| Crystal | Space group | System | Functional | Result |
|---|---|---|---|---|
| RuCo2PtSi8 (ruthenium cobalt platinum silicide) | R3m | (0001) biaxial strain, ε = -3% | SevenNet-0 (machine-learned potential) | strain energy 8.316 meV atom⁻¹; direction-averaged in-plane stress σ_ip (positive for tension) -3.305 GPa |
| CaAl2ZrO6 (calcium aluminum zirconium oxide) | P4/mmm | - | SevenNet-0 (machine-learned potential) | frequency of the lowest Γ-point optical mode (negative values denote imaginary frequencies) -231.7 1/cm |